Simulation summary

formula, symmetry, system, theory, remark, result
ZrV2Mn, No. 71, -, DFT (r2SCAN), -, mean density of states in a window of roughly ±0.4 eV centred on EF 1.000 states/eV per atom; G_VRH 38.67 GPa; Hill-averaged Young's modulus 107.7 GPa; Poisson's ratio (Voigt–Reuss–Hill average) 0.393; longitudinal sound velocity vl (polycrystalline) 5.592 km s⁻¹; transverse wave speed cT in a polycrystalline solid 2.349 km s⁻¹
NbVB, I4/mmm, -, AM05, -, mean density of states in a window of roughly ±0.4 eV centred on EF 0.468 states/eV per atom
Cu2ZnSnO4, No. 25, "Mg replacing Cu (site 1 of 2), 1 out of 8", DFT-LDA, "doubtful: the cells may differ in a second way, such as a distortion that only some of them made, so their differences needn't come from the stated change", mean density of states in a window of roughly ±0.4 eV centred on EF 0.383 states/eV per atom
Ni3AgIn2, No. 187, "neutral Ag-on-Ni antisite defect, supercell size: 36 atoms", DFT-LDA, -, mean density of states in a window of roughly ±0.4 eV centred on EF 0.675 states/eV per atom